Simulation summary

Re at the Mo/TiN coincidence phase boundary, (110) plane of Mo against the Ti-terminated (111) plane of TiN (one solute atom per 0.98 nm², matched at 14:13 surface cells, rotated by 0.8°, TiN strained by 0.2% and -2.7%) was studied in r2SCAN (remark: not checked against measurements; an idealized interface, with no sites tried inside the TiN), where its energy change on moving the solute from a substitutional site in bulk Mo to the most stable segregation site equals -0.32 eV. Within r2SCAN, Ag at the Σ7 (321)[-111] symmetric tilt grain boundary in bcc Mo (substituting on the most compressed Mo site, one solute atom per 0.93 nm²) (remark: this method missed its lab check) is found to have a segregation energy relative to a substitutional site in bulk Mo (negative = favorable segregation) of -0.77 eV.